{"formula": "gas-phase dissociative electron attachment e⁻ + RuEt(CO) → RuEt⁻ + CO", "xc": "r2SCAN-D4//ωB97X-D3(BJ)", "remark": "not checked against measurements", "thermochemical threshold energy at 0 K [eV]": 1.97}
{"formula": "β-Si3N4", "sg": "P63/m", "case": "300 K, relaxation-time approximation", "xc": "HSE06 (partly with r2SCAN force constants) + Boltzmann transport (3- and 4-phonon and isotope scattering)", "remark": "this method makes the pure crystal's conductivity far too high", "phonon frequency (below which 10% of the heat is carried) [THz]": 1.9, "phonon frequency (below which 50% of the heat is carried) [THz]": 5.2, "phonon frequency (below which 90% of the heat is carried) [THz]": 11}
{"formula": "bare Pt(111) surface", "case": "reaction HfCl4 → HfCl3* + Cl* at a full inhibitor layer of acetic acid (bound by AcOH → C2H3O2* + ½ H2; 7.2 per nm²), surface cell area 1.67 nm²", "xc": "optB88-vdW//r2SCAN+rVV10", "remark": "not checked against measurements; a higher saddle may lie on the way; from a constrained structure, not a true saddle; includes a rearrangement of the surface; the inhibitors move aside, over an unknown barrier; the top may be a constrained point on the way into the layer", "transition-state energy (relative to the separated reactants) [eV]": 0.07, "shift of the transition-state energy by the inhibitor (inhibited less uninhibited surface, each at its best site) [eV]": 1.30}
{"formula": "Co_W–V_S complex in free-standing monolayer 2H-WS2", "xc": "rev-vdW-DF2", "remark": "such values missed their lab check", "transition level above valence band (+1/0) [eV]": 0.29, "transition level below conduction band (+1/0) [eV]": 1.57, "transition level relative to the vacuum level (+1/0) [eV]": -5.64, "transition level above valence band (0/-1) [eV]": 1.29, "transition level below conduction band (0/-1) [eV]": 0.57, "transition level relative to the vacuum level (0/-1) [eV]": -4.63}